| Compound | System | Functional | Remark | log10 of the forward rate per vacant site (s⁻¹) from the gas at a reactant partial pressure of 1 Torr and 25 °C | log10 of the forward rate per vacant site (s⁻¹) from the gas at a reactant partial pressure of 1 Torr and 250 °C | log10 of the forward rate per vacant site (s⁻¹) from the gas at a reactant partial pressure of 1 Torr and 600 °C | Base-10 logarithm of the first-order rate constant in s⁻¹ for reaction of the adsorbed reactant at 25 °C |
|---|---|---|---|---|---|---|---|
| (101)-oriented SiO2 in the alpha-cristobalite phase with 4.9 surface Cl atoms per nm² | etch step (*O)3SiCl + HF(g) → (*O)2SiClF + *OH (HF breaking the Si-O back bond), 1.63 nm² surface cell | transition-state theory on HSE06-D3(BJ)//r2SCAN+rVV10 | r2SCAN+rVV10 missed its lab check on barriers | -16.1 | -8.2 | -3.9 | -9.1 |